Simulation summary

When HfS3 (P2_1/m, #11) (temperature: 300) is calculated with r2SCAN+rVV10, the maximum directional lattice thermal conductivity at 300 K from the Boltzmann transport equation with r2SCAN is 24.74 W m⁻¹ K⁻¹, the isotopically pure average lattice thermal conductivity at 300 K (r2SCAN, BTE) is 12.68 W m⁻¹ K⁻¹, the r2SCAN BTE 4ph share of heat-carrying phonon scattering at T = 300 K is 9.0 %, the Λ at κ_cum/κ_L = 0.5 (r2SCAN phonon BTE, 300 K) is 94.1 nm, the lattice thermal conductivity κ_a at 300 K from r2SCAN BTE calculations is 11.37 W m⁻¹ K⁻¹ and the b-axis lattice thermal conductivity at 300 K from the Boltzmann transport equation with r2SCAN is 24.74 W m⁻¹ K⁻¹.